monoclinic wolframite scandium niobate; G0W0@r²SCAN; G0W0 Fermi surface complexity factor for holes: 4.1; minimum directional hole effective mass (G₀W₀): 2.32 m0; G0W0 hole effective mass along the heaviest direction: 5.69 m0; assured p-type complexity factor calculated with G0W0: 2.6; assured m*_DOS,h (G₀W₀): 5.18 m0
hafnium orthosilicate (I41/amd, no. 141); G0W0@r²SCAN; G0W0 Fermi surface complexity factor for holes: 1.9; minimum directional hole effective mass (G₀W₀): 1.87 m0; G0W0 hole effective mass along the heaviest direction: 5.60 m0; assured p-type complexity factor calculated with G0W0: 1.8; assured m*_DOS,h (G₀W₀): 3.13 m0
Hf5K4O12 (P-3m1, no. 164); G0W0@r²SCAN; G0W0 Fermi surface complexity factor for holes: 1.6; minimum directional hole effective mass (G₀W₀): 1.55 m0; assured p-type complexity factor calculated with G0W0: 1.6; assured m*_DOS,h (G₀W₀): 3.13 m0
SnTi3O8 (P2, no. 3); G0W0@r²SCAN; G0W0 Fermi surface complexity factor for holes: 1.8; minimum directional hole effective mass (G₀W₀): 1.34 m0; G0W0 hole effective mass along the heaviest direction: 5.84 m0; assured p-type complexity factor calculated with G0W0: 1.7; assured m*_DOS,h (G₀W₀): 3.13 m0
Zn(N3)2 (C2); G0W0@r²SCAN; G0W0 Fermi surface complexity factor for holes: 1.1; minimum directional hole effective mass (G₀W₀): 1.77 m0; G0W0 hole effective mass along the heaviest direction: 5.71 m0; assured p-type complexity factor calculated with G0W0: 1.0; assured m*_DOS,h (G₀W₀): 2.31 m0
GaIn3N4 (Cm, no. 8); G0W0@r²SCAN; G0W0 Fermi surface complexity factor for holes: 1.4; minimum directional hole effective mass (G₀W₀): 0.58 m0; G0W0 hole effective mass along the heaviest direction: 2.06 m0; assured p-type complexity factor calculated with G0W0: 1.4; assured m*_DOS,h (G₀W₀): 1.34 m0
zinc-blende GaAs (F-43m); G0W0@r²SCAN; G0W0 Fermi surface complexity factor for holes: 2.0; minimum directional hole effective mass (G₀W₀): 0.39 m0; G0W0 hole effective mass along the heaviest direction: 0.39 m0; assured p-type complexity factor calculated with G0W0: 2.0; assured m*_DOS,h (G₀W₀): 0.61 m0
LaTlO3 (P21/m, no. 11); G0W0@r²SCAN; G0W0 Fermi surface complexity factor for holes: 4.7; minimum directional hole effective mass (G₀W₀): 1.62 m0; G0W0 hole effective mass along the heaviest direction: 14.83 m0; assured p-type complexity factor calculated with G0W0: 3.9; assured m*_DOS,h (G₀W₀): 4.79 m0
CdInAsS (R3m); G0W0@r²SCAN; G0W0 Fermi surface complexity factor for holes: 1.6; minimum directional hole effective mass (G₀W₀): 0.18 m0; G0W0 hole effective mass along the heaviest direction: 2.92 m0; assured p-type complexity factor calculated with G0W0: 1.6; assured m*_DOS,h (G₀W₀): 0.35 m0
lanthanum gallate (Pm-3m, no. 221); G0W0@r²SCAN; G0W0 Fermi surface complexity factor for holes: 2.3; assured p-type complexity factor calculated with G0W0: 2.1; assured m*_DOS,h (G₀W₀): 2.14 m0
TiZr3Ra4O12 (P4/mmm, no. 123); G0W0@r²SCAN; G0W0 Fermi surface complexity factor for holes: 0.9; assured p-type complexity factor calculated with G0W0: 0.8; assured m*_DOS,h (G₀W₀): 1.82 m0
TiMgN2 (R-3m, no. 166); G0W0@r²SCAN; G0W0 Fermi surface complexity factor for holes: 1.8; minimum directional hole effective mass (G₀W₀): 0.40 m0; G0W0 hole effective mass along the heaviest direction: 2.23 m0; assured p-type complexity factor calculated with G0W0: 1.8; assured m*_DOS,h (G₀W₀): 0.82 m0
Ga4GeSb2Te (I-42m, no. 121); G0W0@r²SCAN; G0W0 Fermi surface complexity factor for holes: 1.0; minimum directional hole effective mass (G₀W₀): 0.28 m0; G0W0 hole effective mass along the heaviest direction: 0.32 m0; assured p-type complexity factor calculated with G0W0: 1.0; assured m*_DOS,h (G₀W₀): 0.28 m0